Calculated properties

Task: estimate the DFT-PBE result for PtNi3GeSi3 (Pm) (+3% uniaxial strain along [001]).
Answer: distance from Ge to its farthest first-shell neighbor 2.535 Å and mean strain normal to the load axis -0.973 %

Task: estimate the DFT-PBE result for GeN₂OSi (Cm, #8) (-3% [010] uniaxial strain).
Answer: distance from Ge to its farthest first-shell neighbor 1.859 Å and mean strain normal to the load axis 0.643 %

Q: What does DFT-PBE give for CdGeAs2 (Amm2) (+1% biaxial strain in the (001) plane)?
A: The distance from Ge to its farthest first-shell neighbor is 2.716 Å and the lattice strain Δd/d_0 of the (001) planes is -1.231 %.

Q: What does DFT-PBEsol give for ordered Ta₅Ge₂.₅Si₀.₅ (Fmm2, #42)?
A: The distance from Ge to its farthest first-shell neighbor is 2.984 Å.

Task: estimate the rev-vdW-DF2 result for Ge8SSe7 (Pm) (-1.5% biaxial strain in the (001) plane).
Answer: distance from Ge to its farthest first-shell neighbor 2.610 Å and lattice strain Δd/d_0 of the (001) planes 0.489 %

Q: What does DFT-PBEsol give for CoGeNiSi (P2₁/m, #11) ((001)-plane biaxial strain: -3%)?
A: The distance from Ge to its farthest first-shell neighbor is 2.621 Å and the lattice strain Δd/d_0 of the (001) planes is 3.320 %.

Q: What does DFT-PBEsol give for ordered IrNiSi₀.₅Ge₁.₅ (Pm, #6) (at a pressure of 8 GPa)?
A: The distance from Ge to its farthest first-shell neighbor is 2.763 Å and the ΔV/V_0 is -3.997 %.

Q: What does rev-vdW-DF2 give for ordered GeS₀.₅Se₀.₅ (Pmn2₁, #31) ((010)-plane biaxial strain: -1.5%)?
A: The distance from Ge to its farthest first-shell neighbor is 2.611 Å and the lattice strain Δd/d_0 of the (010) planes is 0.466 %.

Q: What does DFT-PBE give for GeMnS₂ (C2/m, #12) ((001)-plane biaxial strain: -1.5%)?
A: The distance from Ge to its farthest first-shell neighbor is 2.704 Å and the lattice strain Δd/d_0 of the (001) planes is 1.281 %.

Task: estimate the DFT-PBEsol result for ordered PtGe₀.₁₂₅Si₀.₈₇₅ (Pm, #6) (-1% [001] uniaxial strain).
Answer: distance from Ge to its farthest first-shell neighbor 2.896 Å and mean strain normal to the load axis 0.324 %

Task: estimate the DFT-PBEsol result for ordered Si₀.₅Ge₀.₅ (Pmma, #51) ((010)-plane biaxial strain: -1%).
Answer: distance from Ge to its farthest first-shell neighbor 2.426 Å and lattice strain Δd/d_0 of the (010) planes 0.534 %

Task: estimate the DFT-PBE result for ordered Ge₀.₅Si₂.₅N₄ (Pm, #6) ((001)-plane biaxial strain: -1.2%).
Answer: distance from Ge to its farthest first-shell neighbor 1.838 Å and lattice strain Δd/d_0 of the (001) planes 0.871 %

Q: What does DFT-PBEsol give for lithium orthogermanate (Li₄GeO₄) (P1̄, #2) ((001)-plane biaxial strain: +1%)?
A: The distance from Ge to its farthest first-shell neighbor is 1.792 Å and the lattice strain Δd/d_0 of the (001) planes is -0.595 %.

Q: What does DFT-PBEsol give for ordered PtGe₀.₂₅Si₀.₇₅ (Pm, #6) (+2% [100] uniaxial strain)?
A: The distance from Ge to its farthest first-shell neighbor is 2.929 Å and the mean strain normal to the load axis is -0.673 %.

Q: What does DFT-PBE give for ordered PtGe₀.₅Si₀.₅ (Pmn2₁, #31) ((010)-plane biaxial strain: +1.5%)?
A: The distance from Ge to its farthest first-shell neighbor is 3.007 Å and the lattice strain Δd/d_0 of the (010) planes is -1.662 %.

Q: What does DFT-PBEsol give for GeHfO₈Sn₂ (Pmmm, #47) ((100)-plane biaxial strain: -0.8%)?
A: The distance from Ge to its farthest first-shell neighbor is 1.985 Å and the lattice strain Δd/d_0 of the (100) planes is 0.561 %.

Task: estimate the DFT-PBEsol result for Si3C2Ge (Imm2) (-3% biaxial strain in the (001) plane).
Answer: distance from Ge to its farthest first-shell neighbor 2.370 Å and lattice strain Δd/d_0 of the (001) planes 2.256 %

Task: estimate the DFT-PBEsol result for CoGe₄Ni₃ (Pm, #6) ((001)-plane biaxial strain: -3.6%).
Answer: distance from Ge to its farthest first-shell neighbor 2.739 Å and lattice strain Δd/d_0 of the (001) planes 4.458 %

Task: estimate the DFT-PBE result for Ge₂HfN₄O₂Si (P1, #1) (-1% [010] uniaxial strain).
Answer: distance from Ge to its farthest first-shell neighbor 1.883 Å and mean strain normal to the load axis 0.293 %

Q: What does DFT-r2SCAN give for BiGeSbTe₄ (C2/m, #12) ((010)-plane biaxial strain: +1%)?
A: The distance from Ge to its farthest first-shell neighbor is 2.997 Å and the lattice strain Δd/d_0 of the (010) planes is -0.866 %.

Q: What does DFT-PBEsol give for ordered TiSi₀.₅Ge₁.₅ (C222, #21) ((001)-plane biaxial strain: +2%)?
A: The distance from Ge to its farthest first-shell neighbor is 3.325 Å and the lattice strain Δd/d_0 of the (001) planes is -0.728 %.

Task: estimate the DFT-r2SCAN result for GeMoSi₃Ti₃ (Pm, #6) (-2% [100] uniaxial strain).
Answer: distance from Ge to its farthest first-shell neighbor 2.898 Å and mean strain normal to the load axis 0.455 %

Q: What does DFT-PBE give for Sn2Si3Ge5 (Imm2) (-2% biaxial strain in the (001) plane)?
A: The distance from Ge to its farthest first-shell neighbor is 2.654 Å and the lattice strain Δd/d_0 of the (001) planes is 1.571 %.

Task: estimate the DFT-PBEsol result for Si2CGe (Cm) (-2% biaxial strain in the (001) plane).
Answer: distance from Ge to its farthest first-shell neighbor 2.462 Å and lattice strain Δd/d_0 of the (001) planes 1.503 %